r²SCAN predicts that K₂Dy₂Cu₄Sc₂S₉ (C2/m) has an E_form of -1.61 eV atom⁻¹.
r²SCAN gives Rb₂AgVSe₄ (Fddd) a r2SCAN-calculated ε_inf of 4.99.